DFT results

With r2SCAN, we obtain for Sb substitution for Si at the Σ11 (113)[1-10] symmetric tilt GB in fluorite CoSi2 (substituting for Si 1.4 Å from the boundary plane, one solute atom per 0.94 nm²) (remark: not checked against measurements) an impurity segregation energy with respect to a substitutional lattice site in bulk CoSi2 (negative if bound) of -0.61 eV.